Simulation summary

At the r2SCAN with HSE06 band edges level, interstitial nickel in ordered Ga0.25Al0.75P (space group P-43m) (ordered alloy) (remark: a lower state may be missing) shows a lowest stable charge state of 0.00 e.